Calculated properties

rev-vdW-DF2 run on Rh(C2H4)* on Rh(100) finished: shortest bond from adsorbate Rh to surface Rh = 2.53 Å, longest Rh-C bond length within the adsorbate = 2.18 Å, C-H bond length within the adsorbate = 1.09 Å, C-C bond length within the adsorbate = 1.41 Å